{"formula": "ionizing collision of an electron with a free CH₂(SiCl₃)₂ molecule producing SiCl₃CH₂SiCl₂ + Cl⁺ + 2e", "case": "parent molecule: bis(trichlorosilyl)methane", "xc": "B2GP-PLYP-D3(BJ)//ωB97X-D3(BJ)", "remark": "not checked against measurements", "thermochemical threshold at 0 K [eV]": 17.58}
{"formula": "polar orthorhombic HfO₂ (space group 29) with cation-site Sc at 12.5% and compensating O vacancies on 3.12% of the O sublattice", "case": "unstressed, one Hf₂₈Sc₄O₆₂ special quasi-random structure, single-domain, long axis labelled 1, positive 3 along the polarization relative to the fluorite parent phase", "xc": "HSE", "remark": "not checked against measurements", "C44 [GPa]": 83, "C55 [GPa]": 73, "C66 [GPa]": 110}
{"formula": "Ru(0001) surface with a monolayer of hydrogen adsorbed at fcc hollow sites", "case": "Xe atom (no bond to the surface) of reacted XeF2 (split into Xe (with no bond to the surface), F (on Ru) and HF (with H from the slab, with no bond to the surface)), θ = 0.99 nm⁻²", "xc": "PBEsol ΔSCF on r²SCAN+rVV10 geometries", "remark": "not checked against measurements; other products may be lower", "Xe 3d5/2 binding energy shift relative to Xe bonded to 2 F in gas-phase XeF₂, with the work function of the adsorbate-free surface added [eV]": -4.81}
{"formula": "polar orthorhombic (Pca21) Hf0.5Zr0.5O2 with Mg on 3.12% of the cation sites, compensating vacancies on 1.56% of the O sites and uncompensated vacancies on 3.12% of the O sites", "case": "stress-free, one quasi-random Zr16Hf15MgO61 cell, single domain, axis 1 the long one and 3 along the polarization as counted from fluorite", "xc": "r²SCAN+rVV10", "remark": "not checked against measurements", "e33 [C/m2]": -1.35, "e31 [C/m2]": -0.92, "e32 [C/m2]": -1.25, "e15 [C/m2]": -0.02, "e24 [C/m2]": 0.88}
{"formula": "bare (110) face of NiAl", "case": "HfCl4 adsorbed on a full inhibitor layer of aniline (bound by aniline → C6H6N* + ½ H2; 4.3 per nm²), in-plane cell area 0.92 nm², pressure of the gas 10 Pa", "xc": "transition-state theory on optB88-vdW//r²SCAN+rVV10", "remark": "not checked against measurements; with estimated vibrations", "log10(equilibrium coverage) of the molecularly adsorbed species at 250 °C, as a fraction of sites and with reactions neglected": -8.6}
{"formula": "interstitial H at the Si-terminated CoSi₂(111)/Ti(0001) coincidence interface", "case": "one solute per 0.86 nm² of interface, lattice-matched at 7:12 surface cells with a 10.9° twist, mismatch strain of -2.2% and -2.2% taken up by Ti", "xc": "r²SCAN", "remark": "not checked against measurements; an idealized interface, with no sites tried inside the Ti; the partner has distorted; the fracture surfaces are metastable; the host has moments that may be an artifact; the interface was relaxed in a higher electronic state; the conductor would break within itself first", "free-surface segregation energy from an interstitial site in bulk CoSi2 (negative if bound) (solute on the Ti fracture surface) [eV]": -2.12}
{"formula": "reaction Ti(CH3C(CH2)CH3)(N(CH3)2)2Cl* → Ti(N(CH3)2)2Cl* + CH3C(CH2)CH3* on Al-terminated γ-TiAl(110)", "xc": "optB88-vdW//rev-vdW-DF2", "remark": "this method puts whole depositions too far uphill", "energy of reaction with all species adsorbed separately [eV]": -0.52}
{"formula": "reaction CoO(OH)₂(g) + e⁻ → CoO(OH)⁺(g) + OH(g) + 2e⁻", "xc": "PBE0-D3(BJ)//ωB97X-D3(BJ)", "remark": "not checked against measurements; a ground state's spin is unsure", "thermochemical threshold at 0 K [eV]": 12.48}
{"formula": "gaseous NiCl2(NMe3)", "xc": "PBE0-D3(BJ)", "Ni-Cl internuclear separation (center-ligand) [Å]": 2.132, "Ni-N internuclear separation (center-ligand) [Å]": 2.042, "q_IAO of the central Ni [e]": 1.14, "Bader charge of the central Ni atom [e]": 1.08}
{"formula": "amorphous In-Ga-Zn oxide (In:Ga:Zn = 10:1:1)", "case": "In atom (bonded to 5 O; 2.93 Å from the defect) at interstitial H (charge -1; as a hydroxyl; nearest metals In at 2.4 Å, In at 2.5 Å, In at 2.6 Å, In at 2.7 Å and In at 2.9 Å)", "xc": "HSE06 on r²SCAN geometries", "remark": "such values missed their lab check, which had only other elements; a learned potential made the glass; the structure isn't a minimum in HSE06; it may ionize in a larger cell; metals trap two of the electrons, and in HSE06 such forms are almost never as stable as charge +1; includes a lasting rearrangement of the glass", "C_Q (e²qQ/h) of ¹¹⁵In [MHz]": -216}
{"formula": "B1 MgO with 2 substitutional Be on the Mg sublattice per 16-formula-unit supercell", "case": "single SQS, (111) film coherently strained to NbN, space group P1", "xc": "r²SCAN+rVV10", "remark": "not checked against measurements", "calculated band gap Eg [eV]": 4.46}
{"formula": "two-atom system of uncharged Co and As in free space", "case": "lowest-energy state found, zero impact parameter, as a function of c.m. collision energy", "xc": "scalar-relativistic ωB97M-V", "remark": "not checked against measurements", "closest-approach distance at 1000 eV [Å]": 0.556, "closest-approach distance at 3000 eV [Å]": 0.3894}
{"formula": "amorphous InGaZnO_x (In/Ga/Zn molar ratio 2/1/1)", "case": "O atom (bonded to 2 In and 2 Zn; 2.76 Å from the defect) at an O vacancy (charge +2; the missing O was bonded to 2 In, 1 Ga and 1 Zn; nearest metals Zn at 2.2 Å, Ga at 2.4 Å, In at 2.4 Å, In at 2.6 Å and Zn at 3.5 Å)", "xc": "LAK on r²SCAN geometries", "remark": "such values missed their lab check; a learned potential made the glass", "¹⁷O quadrupole coupling C_Q (eQV_zz/h) [MHz]": 1.56}
{"formula": "Si dangling bond with mixed back-bonding (two O, one Si) near SiO₂-covered Si(001), model 2", "case": "0.9 Å into the amorphous SiO2 from interface 1, total charge 0, reaction: Si• + HCl → Si-Cl + H", "xc": "RPBE", "remark": "one path at one site in one model; not checked against measurements", "ΔE_rxn [eV]": 0.37}
{"formula": "orthorhombic (oIII, Pca2_1) Hf₀.₇₅Zr₀.₂₅O₂ with 3.12% of its oxygen sites left vacant without charge compensation", "case": "unstressed, one Hf₂₄Zr₈O₆₂ SQS, uniform polarization inversion, polar → tetragonal → reversed polar", "xc": "r²SCAN+rVV10", "remark": "not checked against measurements", "ferroelectric switching energy barrier [meV per formula unit]": 69.5, "energy of the polarization-reversed state with respect to the starting state, for a fixed dopant arrangement [meV per formula unit]": 0.9, "switched charge density along c divided by two (Ps) [μC/cm2]": 55.1}
{"formula": "adsorbed N(CH₃)₃ on Al-terminated θ-CuAl₂(001)", "xc": "optB88-vdW//rev-vdW-DF2", "remark": "the same calculation in rev-vdW-DF2 missed its lab check on binding energies", "harmonic ΔG_ads at 200 °C, 10 Pa [eV]": 0.25, "harmonic ΔG_ads at 300 °C, 10 Pa [eV]": 0.50, "harmonic ΔG_ads at 400 °C, 10 Pa [eV]": 0.74}
{"formula": "4H-SiC:Sb (P63mc, [Sb] = 1.3×10²¹ cm⁻³, 2.78% of Si sites)", "case": "ordered array of neutral impurities on quasi-cubic (k) sites, 4 nearest-neighbor C, pure host's r2SCAN lattice, local symmetry 3m, spin-orbit coupling neglected", "xc": "r²SCAN", "remark": "not checked against measurements; another form is close in energy, and other methods may prefer it", "number of conduction-band electrons per donor": 1}
{"formula": "alpha-Ga2O3", "sg": "R-3c", "case": "interstitial Zn", "xc": "r²SCAN", "net atomic charge of Zn from Bader analysis, defect charge state +2 [e]": 1.30}
{"formula": "monoclinic HfO₂", "sg": "#14", "case": "Ni dopant on a Hf site (NiHf), N↑ − N↓ equivalent to 2 μB at q = +2 and 1 μB at q = +1", "xc": "DD-r²SCAN", "remark": "the same atoms are lower as another defect; the host also self-traps holes; such values missed their lab check", "Franck-Condon photoionization energy for hole release from charge +2 [eV]": 1.93}
{"formula": "reaction MoCp(CO)2* → MoCp(CO)* + CO* on Mo(110)", "xc": "harmonic transition-state theory on r²SCAN+rVV10//rev-vdW-DF2", "remark": "the same calculation in rev-vdW-DF2 missed its lab check on barriers", "log10(k1/s⁻¹), forward step, T = 200 °C": 2.9, "log10(k1/s⁻¹), forward step, T = 300 °C": 4.7, "log10(k1/s⁻¹), forward step, T = 400 °C": 5.9}
{"formula": "gas-phase reaction Hf(CH3O)3Cp + Si(OH)(CH3)(OSiH3)2 → Hf(OSi(CH3)(OSiH3)2)(CH3O)3 + CpH", "case": "second reactant: a molecular model of a silanol beside a methyl; surface modeled: a low-k organosilicate", "xc": "PW6B95-D3(BJ)//ωB97X-D3(BJ)", "remark": "not checked against measurements; another of the model's groups binds in the highest saddle, which may lie too low", "298 K activation enthalpy for the singlet channel measured from the separated-reactant asymptote [kJ mol⁻¹]": 18.3}
{"formula": "gaseous ClNO⁻", "case": "doublet, in loosely held pieces, anion of: nitrosyl chloride", "xc": "ωB97X-D3(BJ)", "vibrational zero-point energy [eV]": 0.139}
{"formula": "a-SiO₂ with an OH site density of 4.1 sites/nm²", "case": "reaction Ru(chd)(CO)3 → Ru(chd)(CO)2* + CO (Ru(chd)(CO)3 = tricarbonyl(1,3-cyclohexadiene)ruthenium) at a full inhibitor layer of trimethoxy(propyl)silane (bound by Si(nPr)(OMe)3 + H* → SiC5H13O2* + CH4O; 2.8 per nm²), less one molecule per cell,, slab cell with a surface area of 1.45 nm²", "xc": "ωB97M-V//r²SCAN+rVV10", "remark": "not checked against measurements; an unconfirmed saddle; one patch of a glass that a learned potential made; the slab has a lower form", "transition-state energy referenced to the reactants at infinite separation [eV]": 0.68, "ETS − EIS, with the adsorbed state as initial state (IS) [eV]": 1.44, "change in transition-state energy on inhibition, inhibited minus uninhibited, most favourable site on each surface [eV]": 0.08}
{"formula": "amorphous indium-zinc oxide (1:5 In:Zn)", "case": "Zn atom (bonded to 4 O; to 5 O without the defect; 2.36 Å from the defect) at an O vacancy holding one H (charge -1; as H on metal; the missing O was bonded to 4 Zn; nearest metals Zn at 1.8 Å, Zn at 1.9 Å, Zn at 2.4 Å, Zn at 2.6 Å and Zn at 3.2 Å)", "xc": "r²SCAN", "remark": "not checked against measurements; a learned potential made the glass; it may ionize in a larger cell; metals trap two of the electrons, and in HSE06 such forms are almost never as stable as charge +1; without the cell's charged background, about 0.2 eV higher per unit of positive charge; with the core hole its sign may differ", "initial-state ΔBE(Zn 1s) vs. the Zn mean in the defect-free film [eV]": 0.26, "defect-induced initial-state shift in the Zn 1s binding energy of the same atom [eV]": 0.47}